{"compound": "diffusion of the As interstitial or interstitialcy along the Σ13 (510)[001] symmetric tilt grain boundary in diamond-cubic Si", "system": "defect charge state 0", "method": "DFT (PBEsol)", "remark": "not checked against measurements", "segregation energy relative to the same defect in bulk Si (negative = favorable) [eV]": -1.89}